Calculated properties

Crystal & Case & Method & Remark & ²⁷Al principal hyperfine constant A$_{ii}$ (smallest in magnitude) [MHz] & Intermediate-magnitude principal value of the ²⁷Al hyperfine tensor [MHz] & Largest-magnitude principal component of A(²⁷Al) [MHz] \\
\hline
w-aluminium nitride & C$_{\mathrm{N}}$–O$_{\mathrm{N}}$ complex, charge -1, spin 1/2, about Cs symmetry, nucleus: Al with 3 N at 1.90 to 1.95 Å and 1 O at 2.02 Å, with the most spin, mean of 2 alike & HSE06 hybrid DFT & this charge is never the stable one; the isotropic part lacks core polarization & 193 & 194 & 248 \\
corundum (aluminum(III) oxide) & Ca$_{\mathrm{Al}}$ center, charge 0, spin 1/2, about C1 symmetry, nucleus: Al with 6 O at 1.80 to 2.15 Å, 1.86 Å from the atom with the most spin & HSE06 hybrid DFT & the isotropic part lacks core polarization & -23.0 & -24.4 & -24.9 \\